Relaxed structures from a DFT study of interstitial B at the 90° Shockley partial in Ge (Fd-3m)

They can include metastable forms and reference structures, such as a clean host or a free molecule. Learned potentials proposed many of the starting structures, and made any amorphous part.

The defect in the dipole's cell (BGe576, charge +1), relaxed in r2SCAN:
577
Lattice="19.6782 -19.7375 0.0104 21.9969 19.7375 -0.0297 0 0 16.0607" pbc="T T T"
Ge 20.503 -16.853 0.008
Ge 22.785 -16.015 0.01
Ge 15.728 -13.571 0.008
Ge 22.695 -13.557 0.009
Ge 18.048 -12.74 0.011
Ge 24.974 -12.69 0.008
Ge 11.005 -10.297 0.016
Ge 18.019 -10.272 0.01
Ge 24.949 -10.247 0.007
Ge 20.343 -9.451 0.01
Ge 20.373 -6.989 0.012
Ge 27.274 -6.988 0.006
Ge 15.732 -6.161 0.004
Ge 22.698 -6.163 0.011
Ge 29.582 -6.189 0.028
Ge 8.613 -6.142 0.007
Ge 15.834 -3.691 0.007
Ge 22.803 -3.703 0.014
Ge 3.83 -2.875 0.014
Ge 18.208 -2.882 0.008
Ge 25.132 -2.872 0.013
Ge 18.52 -0.43 0.016
Ge 25.403 -0.417 0.008
Ge 1.129 0.418 0.015
Ge 20.853 0.418 0.003
Ge 27.754 0.396 -0.008
Ge 28.153 2.84 0.007
Ge 35.509 2.804 -0.007
Ge 7.671 2.919 -0.005
Ge 21.146 2.87 0.01
Ge 14.355 3.017 0.02
Ge 23.491 3.706 0.015
Ge 37.815 3.699 -0.013
Ge 16.659 3.76 0.007
Ge 30.634 6.096 0.023
Ge 16.722 6.195 0.006
Ge 23.607 6.167 0.006
Ge 32.989 6.932 -0.009
Ge 19.026 7.003 0.001
Ge 25.947 6.98 0.011
Ge 25.981 9.448 0
Ge 12.159 9.457 -0.013
Ge 19.05 9.451 -0.002
Ge 14.461 10.245 0.016
Ge 21.352 10.282 -0.008
Ge 28.315 10.261 0.007
Ge 14.441 12.676 0.044
Ge 21.318 12.739 -0.017
Ge 28.291 12.74 -0.008
Ge 23.621 13.566 -0.016
Ge 23.525 16.026 -0.023
Ge 29.629 -3.741 0.059
Ge 31.932 -2.954 0.148
Ge 3.494 -0.411 0.073
Ge 7.948 0.451 0.07
Ge 30.577 3.594 0.063
Ge 13.923 0.64 0.279
Ge 32.535 -0.654 0.88
Ge 11.603 0.649 1.307
Ge 34.858 -0.646 1.764
Ge 11.04 3.001 1.843
Ge 12.199 -6.081 1.944
Ge 12.235 -3.576 1.876
Ge 39.36 0.419 1.945
Ge 8.714 7.067 1.939
Ge 17.045 -16.854 2.008
Ge 19.339 -16.014 2.016
Ge 19.233 -13.556 2.015
Ge 26.122 -13.525 2
Ge 14.503 -12.796 2.015
Ge 21.536 -12.731 2.014
Ge 14.501 -10.298 2.009
Ge 21.502 -10.274 2.013
Ge 28.376 -10.249 1.986
Ge 16.84 -9.464 2.02
Ge 30.691 -9.499 2.004
Ge 9.838 -9.433 2.025
Ge 23.805 -9.439 2.016
Ge 30.688 -7.081 2.015
Ge 16.875 -6.984 2.024
Ge 23.832 -6.988 2.018
Ge 9.845 -6.923 2.011
Ge 19.22 -6.171 2.022
Ge 26.142 -6.169 2.012
Ge 5.036 -3.685 2.028
Ge 19.326 -3.705 2.029
Ge 26.228 -3.716 2.02
Ge 35.244 -3.042 2.004
Ge 21.673 -2.875 2.022
Ge 7.357 -2.824 2.04
Ge 14.68 -2.817 1.992
Ge 21.925 -0.417 2.029
Ge 28.761 -0.447 2.022
Ge 17.492 0.419 2.047
Ge 24.271 0.424 2.008
Ge 4.262 2.888 2.011
Ge 17.716 2.874 2.019
Ge 24.634 2.872 2.022
Ge 34.166 3.526 1.993
Ge 20.036 3.704 2.02
Ge 27.023 3.677 2.033
Ge 6.507 3.77 1.979
Ge 13.27 3.896 2
Ge 34.156 6.051 1.991
Ge 20.145 6.161 2.01
Ge 27.115 6.151 2.021
Ge 13.298 6.301 2.012
Ge 29.48 6.935 2.046
Ge 15.61 7.026 2.013
Ge 22.463 6.996 2.011
Ge 29.504 9.437 2.017
Ge 15.616 9.452 2.017
Ge 22.5 9.458 2.004
Ge 17.907 10.275 2.003
Ge 24.821 10.284 2.004
Ge 17.873 12.718 1.995
Ge 24.797 12.75 1.997
Ge 20.157 13.554 1.991
Ge 27.117 13.584 1.998
Ge 20.059 16.005 1.976
Ge 22.335 16.849 1.98
Ge 22.011 19.31 1.976
Ge 32.979 -6.298 2.09
Ge 32.974 -3.877 2.135
Ge 28.536 -2.91 2.061
Ge 15.177 -0.386 2.09
Ge 4.667 0.437 2.082
Ge 31.696 2.771 2.123
Ge 7.081 -0.353 2.194
Ge 31.042 0.378 2.46
Ge 11.739 -0.356 3.611
Ge 35.844 0.367 3.813
Ge 11.131 -2.764 3.912
Ge 38.225 -0.438 3.92
Ge 9.884 3.853 3.863
Ge 9.87 6.276 3.923
Ge 20.511 -16.849 4.023
Ge 22.79 -16.009 4.028
Ge 15.732 -13.578 4.016
Ge 22.689 -13.558 4.022
Ge 18.051 -12.746 4.02
Ge 24.976 -12.728 4.018
Ge 11.007 -10.298 4.026
Ge 18.023 -10.28 4.021
Ge 24.938 -10.285 4.018
Ge 20.345 -9.459 4.022
Ge 27.23 -9.468 4.001
Ge 13.336 -9.427 4.008
Ge 20.377 -6.998 4.024
Ge 27.233 -7.041 4.015
Ge 13.352 -6.922 3.986
Ge 29.543 -6.311 4.015
Ge 22.697 -6.166 4.024
Ge 8.683 -6.051 4.03
Ge 15.715 -6.131 4.03
Ge 29.571 -3.906 4.031
Ge 36.358 -3.791 4.032
Ge 22.798 -3.709 4.025
Ge 15.789 -3.649 4.04
Ge 8.67 -3.53 4.022
Ge 3.804 -2.884 4.024
Ge 18.183 -2.865 4.039
Ge 25.118 -2.882 4.024
Ge 3.47 -0.421 4.027
Ge 25.341 -0.425 4.021
Ge 1.14 0.425 3.994
Ge 27.657 0.386 4.009
Ge 35.5 2.829 3.967
Ge 14.29 2.907 3.986
Ge 21.153 2.874 4.03
Ge 7.617 3.018 4.014
Ge 16.605 3.702 4.021
Ge 23.498 3.71 4.027
Ge 37.819 3.692 3.979
Ge 16.701 6.152 4.016
Ge 23.614 6.176 4.02
Ge 32.997 6.929 4.008
Ge 19.008 6.979 4.015
Ge 25.956 6.996 4.021
Ge 12.159 7.067 4.016
Ge 19.041 9.43 4.007
Ge 12.155 9.484 4.021
Ge 25.998 9.473 4.013
Ge 14.472 10.228 4.032
Ge 21.342 10.27 4.011
Ge 28.337 10.306 4.014
Ge 21.312 12.727 4
Ge 28.337 12.801 4.004
Ge 16.732 13.507 4.016
Ge 23.612 13.556 4.001
Ge 23.509 16.014 3.989
Ge 18.918 16.844 3.986
Ge 31.803 -3.012 4.146
Ge 18.485 -0.411 4.106
Ge 14.034 0.445 4.07
Ge 20.847 0.421 4.067
Ge 28.155 2.821 4.061
Ge 30.64 6.095 4.083
Ge 14.464 12.647 4.056
Ge 30.599 3.592 4.154
Ge 8.045 0.629 4.299
Ge 31.218 -0.666 4.709
Ge 10.354 0.64 5.343
Ge 28.926 -0.647 5.805
Ge 34.95 -0.456 5.894
Ge 39.373 0.416 5.934
Ge 10.917 2.981 5.872
Ge 17.024 -16.86 6.023
Ge 19.325 -16.024 6.031
Ge 19.225 -13.565 6.032
Ge 26.12 -13.511 6.04
Ge 14.558 -12.736 6.023
Ge 21.529 -12.741 6.033
Ge 14.53 -10.258 6.013
Ge 21.492 -10.284 6.033
Ge 28.384 -10.261 6.003
Ge 23.796 -9.458 6.026
Ge 30.685 -9.469 6.036
Ge 9.838 -9.438 6.035
Ge 16.863 -9.444 6.027
Ge 16.893 -6.976 6.026
Ge 23.816 -7.01 6.031
Ge 30.685 -7.049 6.041
Ge 9.844 -6.933 6.033
Ge 19.236 -6.167 6.031
Ge 26.121 -6.206 6.024
Ge 12.194 -6.089 6.011
Ge 26.18 -3.77 6.032
Ge 5.016 -3.706 6.025
Ge 19.343 -3.706 6.034
Ge 12.222 -3.586 5.987
Ge 28.483 -3.027 6.012
Ge 21.69 -2.873 6.035
Ge 35.184 -2.929 6
Ge 7.318 -2.82 6.018
Ge 24.316 0.429 6.045
Ge 4.265 2.9 6.026
Ge 17.699 2.871 6.037
Ge 24.628 2.881 6.04
Ge 13.228 3.74 6.002
Ge 20.029 3.699 6.034
Ge 27 3.693 6.041
Ge 34.324 3.674 6.011
Ge 6.516 3.792 6.043
Ge 34.236 6.15 6.007
Ge 13.264 6.185 6.009
Ge 20.139 6.16 6.027
Ge 27.107 6.164 6.035
Ge 8.73 7.044 5.958
Ge 15.577 6.969 6.023
Ge 22.461 6.989 6.027
Ge 29.458 6.981 6.05
Ge 15.606 9.402 6.027
Ge 22.497 9.451 6.02
Ge 29.495 9.466 6.028
Ge 17.902 10.236 6.016
Ge 24.818 10.274 6.021
Ge 17.884 12.677 6.006
Ge 24.789 12.74 6.01
Ge 20.159 13.552 6.006
Ge 27.107 13.566 6.011
Ge 20.077 16.01 5.994
Ge 22.353 16.854 5.999
Ge 22.051 19.32 5.977
Ge 32.989 -6.289 6.06
Ge 32.971 -3.87 6.087
Ge 14.634 -2.815 6.073
Ge 6.796 -0.383 6.127
Ge 21.982 -0.421 6.057
Ge 4.491 0.433 6.064
Ge 17.313 0.428 6.114
Ge 32.002 2.81 6.12
Ge 14.889 -0.347 6.213
Ge 32.679 0.398 6.293
Ge 10.224 -0.389 7.622
Ge 10.852 -2.801 7.918
Ge 27.948 0.35 7.899
Ge 36.052 0.38 7.896
Ge 9.885 3.841 7.914
Ge 20.502 -16.853 8.043
Ge 22.784 -16.016 8.043
Ge 15.738 -13.56 8.037
Ge 22.693 -13.558 8.041
Ge 18.056 -12.734 8.042
Ge 24.972 -12.693 8.039
Ge 11.01 -10.287 8.043
Ge 18.024 -10.267 8.041
Ge 24.946 -10.251 8.037
Ge 13.348 -9.449 8.023
Ge 20.346 -9.449 8.041
Ge 27.248 -9.436 8.012
Ge 13.38 -6.962 8.002
Ge 20.377 -6.986 8.044
Ge 27.269 -6.997 8.028
Ge 15.735 -6.157 8.036
Ge 22.702 -6.162 8.042
Ge 29.579 -6.207 8.046
Ge 8.613 -6.141 8.039
Ge 29.619 -3.765 8.043
Ge 36.352 -3.804 7.975
Ge 8.528 -3.665 8.028
Ge 15.836 -3.688 8.039
Ge 22.806 -3.701 8.047
Ge 3.831 -2.873 8.05
Ge 18.211 -2.879 8.042
Ge 25.139 -2.875 8.039
Ge 25.517 -0.431 7.994
Ge 38.354 -0.436 7.968
Ge 20.863 0.419 8.045
Ge 28.21 2.821 8.006
Ge 35.537 2.82 8.012
Ge 7.668 2.919 8.026
Ge 21.149 2.871 8.044
Ge 30.619 3.613 8.044
Ge 23.494 3.706 8.047
Ge 37.835 3.711 8.016
Ge 16.655 3.762 8.041
Ge 30.651 6.111 8.032
Ge 16.719 6.196 8.04
Ge 23.607 6.167 8.039
Ge 9.862 6.262 7.968
Ge 33.003 6.946 8.011
Ge 12.16 7.035 8.012
Ge 19.023 7.004 8.035
Ge 25.947 6.979 8.042
Ge 25.982 9.449 8.033
Ge 12.158 9.457 8.018
Ge 19.049 9.451 8.032
Ge 14.471 10.214 8.03
Ge 21.35 10.284 8.026
Ge 28.315 10.265 8.042
Ge 14.462 12.634 8.035
Ge 21.318 12.74 8.018
Ge 28.29 12.743 8.026
Ge 16.733 13.497 7.998
Ge 23.621 13.569 8.019
Ge 23.526 16.028 8.014
Ge 18.916 16.834 7.993
Ge 31.934 -3.027 8.118
Ge 3.491 -0.411 8.113
Ge 18.526 -0.427 8.055
Ge 1.124 0.418 8.063
Ge 7.944 0.45 8.101
Ge 14.352 3.018 8.052
Ge 13.918 0.641 8.312
Ge 32.548 -0.677 8.486
Ge 11.599 0.649 9.339
Ge 34.781 -0.642 9.7
Ge 12.234 -3.576 9.907
Ge 11.038 3.001 9.875
Ge 17.042 -16.854 10.047
Ge 19.233 -13.556 10.048
Ge 26.122 -13.525 10.032
Ge 14.511 -12.787 10.044
Ge 21.537 -12.73 10.046
Ge 14.505 -10.291 10.039
Ge 21.505 -10.272 10.045
Ge 28.375 -10.249 10.016
Ge 30.686 -9.495 10.038
Ge 23.809 -9.436 10.047
Ge 30.685 -7.074 10.044
Ge 23.839 -6.984 10.048
Ge 9.845 -6.924 10.041
Ge 26.151 -6.166 10.039
Ge 12.199 -6.082 9.974
Ge 26.241 -3.712 10.049
Ge 35.254 -3.027 9.996
Ge 14.678 -2.817 10.022
Ge 21.98 -0.419 10.048
Ge 24.361 0.412 10.01
Ge 39.346 0.417 10.016
Ge 4.262 2.889 10.044
Ge 24.657 2.866 10.041
Ge 34.199 3.553 10.009
Ge 27.05 3.652 10.037
Ge 6.506 3.771 10.012
Ge 13.267 3.897 10.032
Ge 27.128 6.134 10.038
Ge 34.166 6.071 10.015
Ge 20.144 6.162 10.042
Ge 13.296 6.302 10.044
Ge 15.607 7.029 10.047
Ge 22.462 6.997 10.042
Ge 8.714 7.067 9.971
Ge 29.509 9.429 10.045
Ge 22.499 9.458 10.036
Ge 17.904 10.276 10.036
Ge 24.82 10.283 10.036
Ge 17.869 12.72 10.028
Ge 24.797 12.75 10.03
Ge 20.154 13.556 10.025
Ge 27.116 13.583 10.033
Ge 20.053 16.006 10.012
Ge 22.33 16.85 10.018
Ge 22.003 19.31 10.032
Ge 19.337 -16.014 10.052
Ge 16.845 -9.46 10.051
Ge 9.839 -9.434 10.054
Ge 16.879 -6.981 10.056
Ge 33.001 -6.372 10.073
Ge 19.225 -6.168 10.054
Ge 33.038 -3.976 10.051
Ge 5.035 -3.686 10.063
Ge 19.333 -3.702 10.061
Ge 21.685 -2.872 10.054
Ge 28.563 -2.92 10.058
Ge 7.356 -2.824 10.073
Ge 28.832 -0.463 10.055
Ge 15.174 -0.386 10.12
Ge 4.668 0.438 10.118
Ge 17.487 0.422 10.078
Ge 31.168 0.428 10.077
Ge 31.736 2.839 10.116
Ge 17.715 2.878 10.052
Ge 20.035 3.705 10.05
Ge 29.491 6.921 10.067
Ge 15.613 9.455 10.052
Ge 7.082 -0.354 10.228
Ge 11.739 -0.357 11.641
Ge 35.687 0.339 11.849
Ge 11.131 -2.765 11.942
Ge 9.884 3.855 11.895
Ge 15.721 -13.586 12.049
Ge 24.98 -12.72 12.05
Ge 27.241 -9.453 12.034
Ge 13.335 -9.429 12.039
Ge 27.247 -7.018 12.048
Ge 13.351 -6.923 12.017
Ge 38.133 -0.442 11.961
Ge 1.143 0.427 12.036
Ge 35.472 2.819 12.002
Ge 14.29 2.907 12.015
Ge 7.619 3.018 12.046
Ge 23.507 3.703 12.045
Ge 37.8 3.681 12.014
Ge 23.618 6.17 12.044
Ge 9.871 6.278 11.955
Ge 32.997 6.926 12.036
Ge 19.006 6.981 12.046
Ge 25.963 6.984 12.041
Ge 12.158 7.07 12.048
Ge 19.038 9.432 12.039
Ge 26.001 9.464 12.037
Ge 21.339 10.27 12.042
Ge 28.34 10.296 12.043
Ge 21.307 12.727 12.033
Ge 28.339 12.794 12.034
Ge 16.72 13.518 12.044
Ge 23.609 13.555 12.033
Ge 23.504 16.012 12.024
Ge 18.899 16.849 12.017
Ge 20.512 -16.847 12.058
Ge 22.791 -16.005 12.061
Ge 22.692 -13.553 12.055
Ge 18.045 -12.751 12.053
Ge 11.006 -10.3 12.056
Ge 18.022 -10.283 12.053
Ge 24.945 -10.273 12.05
Ge 20.345 -9.459 12.053
Ge 20.382 -6.997 12.055
Ge 29.56 -6.273 12.057
Ge 22.704 -6.162 12.055
Ge 8.684 -6.055 12.06
Ge 15.715 -6.131 12.06
Ge 29.592 -3.842 12.062
Ge 36.336 -3.776 12.052
Ge 22.813 -3.705 12.057
Ge 15.789 -3.65 12.069
Ge 8.671 -3.533 12.053
Ge 31.938 -3.197 12.071
Ge 3.8 -2.885 12.058
Ge 18.184 -2.865 12.067
Ge 25.14 -2.875 12.057
Ge 31.587 -0.822 12.082
Ge 3.471 -0.421 12.064
Ge 18.495 -0.412 12.124
Ge 25.399 -0.421 12.054
Ge 14.032 0.445 12.099
Ge 20.865 0.417 12.077
Ge 27.738 0.389 12.062
Ge 28.159 2.827 12.088
Ge 21.16 2.871 12.053
Ge 16.603 3.707 12.053
Ge 30.648 6.074 12.107
Ge 16.698 6.159 12.052
Ge 12.153 9.488 12.054
Ge 14.468 10.236 12.07
Ge 14.454 12.657 12.094
Ge 30.6 3.56 12.182
Ge 8.049 0.63 12.33
Ge 10.358 0.641 13.374
B 30.804 -0.312 13.806
Ge 34.72 -0.48 13.949
Ge 10.919 2.982 13.903
Ge 14.523 -10.267 14.044
Ge 28.384 -10.257 14.036
Ge 12.193 -6.091 14.041
Ge 12.222 -3.588 14.017
Ge 35.177 -2.923 14.043
Ge 7.319 -2.821 14.048
Ge 39.333 0.409 13.954
Ge 13.23 3.741 14.032
Ge 34.303 3.659 14.049
Ge 34.217 6.139 14.042
Ge 13.265 6.186 14.039
Ge 8.73 7.048 13.989
Ge 22.499 9.447 14.046
Ge 17.897 10.243 14.046
Ge 24.82 10.268 14.046
Ge 17.873 12.685 14.036
Ge 24.791 12.735 14.037
Ge 20.15 13.555 14.037
Ge 27.109 13.563 14.039
Ge 20.058 16.013 14.027
Ge 22.338 16.853 14.03
Ge 22.027 19.318 14.002
Ge 17.012 -16.864 14.055
Ge 19.317 -16.026 14.062
Ge 19.223 -13.565 14.063
Ge 26.122 -13.508 14.071
Ge 14.545 -12.748 14.057
Ge 21.529 -12.738 14.063
Ge 21.497 -10.279 14.063
Ge 16.858 -9.45 14.057
Ge 30.683 -9.463 14.069
Ge 9.837 -9.444 14.066
Ge 23.803 -9.447 14.057
Ge 16.89 -6.98 14.055
Ge 23.829 -6.995 14.063
Ge 30.678 -7.041 14.084
Ge 9.844 -6.937 14.064
Ge 32.976 -6.278 14.111
Ge 19.233 -6.169 14.059
Ge 26.141 -6.181 14.06
Ge 5.017 -3.709 14.054
Ge 19.343 -3.708 14.061
Ge 26.22 -3.736 14.068
Ge 28.54 -2.972 14.075
Ge 21.69 -2.874 14.063
Ge 14.633 -2.816 14.102
Ge 28.822 -0.531 14.066
Ge 21.979 -0.421 14.072
Ge 4.501 0.435 14.092
Ge 17.317 0.426 14.134
Ge 24.31 0.428 14.063
Ge 4.269 2.902 14.056
Ge 17.702 2.87 14.064
Ge 24.624 2.88 14.066
Ge 20.033 3.697 14.057
Ge 26.993 3.695 14.072
Ge 6.519 3.795 14.073
Ge 20.142 6.158 14.054
Ge 27.106 6.163 14.061
Ge 15.574 6.982 14.06
Ge 22.465 6.985 14.052
Ge 29.463 6.96 14.081
Ge 15.597 9.42 14.071
Ge 29.498 9.451 14.057
Ge 32.974 -3.854 14.174
Ge 6.803 -0.383 14.157
Ge 14.891 -0.348 14.238
Ge 31.96 2.819 14.199
Ge 32.46 0.41 14.728
Ge 10.227 -0.389 15.652
Ge 10.853 -2.801 15.947
Ge 35.969 0.356 15.9
Ge 9.888 3.842 15.944
Ge 27.251 -9.429 16.044
Ge 13.377 -6.967 16.032
Ge 36.332 -3.803 16.028
Ge 38.298 -0.438 15.981
Ge 9.864 6.264 15.998
Ge 12.162 7.036 16.041
Ge 16.725 13.5 16.033
Ge 18.898 16.836 16.03
Ge 13.342 -9.456 16.055
Ge 8.53 -3.666 16.057
